Calculated properties

Crystal	Space group	System	experiment	Theory	Result
AlTeF	Pbca	-	-	r²SCAN+rVV10	heat of formation -1.8 eV/atom
ZnGa4Se5	No. 164	-	-	r²SCAN with independent particles and HSE06's gap, at long wavelengths	IPA birefringence Δn(0) in the static limit 0.005; long-wavelength refractive index (IPA) 2.68
CaMn2O3	No. 164	-	-	r²SCAN+U, Reuss's bound at 300 K	r2SCAN+U Reuss bulk modulus BR at 300 K 136.5 GPa
SrBe(CN2)2	No. 140	-	-	r²SCANh	heat of formation -0.8 eV/atom
LiScTi2O6	R-3	-	-	PBE0	static dielectric constant 24
Li4Ag2PoTe2	P-3m1	-	-	r²SCAN+D4 with the gap of HSE06, with independent particles	film k at 248 nm 1.61; 248 nm refractive index (RI) of the film 2.84
B3 magnesium sulfide	-	temperature: 300	-	HSE06 hybrid DFT	lattice thermal conductivity (LTC) along the highest-LTC direction, HSE06-BTE, 300 K 42.28 W/m·K; average isotopically pure lattice thermal conductivity at 300 K (BTE, HSE06) 44.84 W/m·K; HSE06-BTE ratio of four-phonon to total scattering for heat-conducting modes at T = 300 K 11.9 %; HSE06 BTE mean free path Λ50 at 50% thermal conductivity accumulation at 300 K 65.4 nm; κL along a at 300 K (HSE06, BTE) 42.28 W/m·K; κL along b at 300 K (BTE, HSE06) 42.28 W/m·K
ZnIn4Se5	P-3m1	-	-	HSE06 hybrid DFT	computed Eg 1.4 eV
Rh2O3(II)-type ferric oxide	-	-	Fe2O3 (R-3c): formation enthalpy = -825.5 kJ/mol (298 K)	r²SCAN+U	heat of formation -1.6 eV/atom
Na8CaPdSc4O12	No. 2	-	-	HSE06 hybrid DFT	computed Eg 4.1 eV
ThTe2S	No. 63	-	-	r²SCAN+rVV10	width of the energy window where the principal components of Re ε differ in sign 0.75 eV; chroma 8; lightness L* 74; a* (+ red, − green) 0.00; CIE 1976 colour parameter b* 8; minimum plasma energy over polarizations 0.34 eV
CsTi2SbO6	No. 146	-	-	r2SCAN meta-GGA	ρ 4.12 g/cm3; E_compound − E_competing phases 20 meV/atom; cohesive energy (E_coh) 5.60 eV/atom